Computed values

When LiSeSbS [Pm] (on the lattice of LiSeAsS) is calculated with r2SCAN meta-GGA, the lowest zone-centre optic mode frequency (negative when imaginary) is 97.80 cm-1.
When Sc2Pd4ZnGa [P4/mmm] is calculated with MS0, the near-Fermi-level density of states (DOS, window half-width ≈ 0.2 eV) is 0.496 states/eV per atom.
We ran r2SCAN+rVV10 on IrRh₂Al₃ [Cmmm] and found that its mean atomic volume is 13.2 A^3/atom.
When ScAl3Ga2N6 [P3m1] is calculated with r2SCAN meta-GGA, the formation energy from the elements is -1.30 eV per atom.
When PbSnSeTe [P21/m] is calculated with DFT (PBEsol), the formation energy from the elements is -0.41 eV per atom.
When Sr₂Ca₂Mg₂Sb₂AsP [Cm] is calculated with DFT (PBEsol), the mean atomic volume is 27.8 A^3/atom.
When LaRhPdAu [Pmmm] is calculated with r2SCAN meta-GGA, the near-Fermi-level density of states (DOS, window half-width ≈ 0.2 eV) is 0.376 states/eV per atom, the mean Fermi velocity ⟨v_F⟩ is 5.446 10⁵ m/s, the directionally averaged bare plasma frequency is 4.360 eV and the ρ_0λ averaged over transport directions is 17.88 10⁻¹⁶ Ω m².
When LiIBr2 [P63/mmc] (+2% uniaxial strain along [1-100]) is calculated with DFT (PBEsol), the mean atomic volume is 30.7 A^3/atom.